According to GLLB-SC, orthorhombic Ba2BiTaO6 (space group #25) (uniaxial strain ε = +3% along [001]) (remark: doubtful) has a CBM effective mass of 1.51 m_0.

According to PBE+SOC, hexagonal ZrSiC2 (space group #186) has a CBM effective mass of 0.23 m_0.

According to DFT (PBE), trigonal La2YAlO6 (space group #156) has a CBM effective mass of 0.62 m_0.

According to DFT-LDA, trigonal WMoO4 (space group #164) has a CBM effective mass of 0.65 m_0.